Formula; Symmetry; Functional; Remark; Mean electron mass [m_e]
Na₂CaSnBr₆; No. 146; vdW-DF; -; 1.61
BeZnS₂; No. 122; mBJ; -; 0.44
Ag2Al2SeS3; C2; DFT-PBEsol; -; 0.19
Cs₂Cu₂Cl₂IBr; No. 38; AM05; -; 0.31
In₃AlP₃Sb; No. 160; revTPSS; -; 0.09
SrCaNI; No. 164; DFT (LDA); doubtful; 0.25
BeCd₃TeS₃; No. 160; GAM; -; 0.17
KLiZnTe2; I-4m2; DFT (r2SCAN); -; 0.20
SrCaBi₂O₆; No. 146; N12; -; 2.23
BaSr₂S₃; No. 71; HSEsol; doubtful; 0.40
Na₂PH; No. 107; MS2; -; 0.49
KMgBiCl6; P312; DFT (r2SCAN); -; 1.35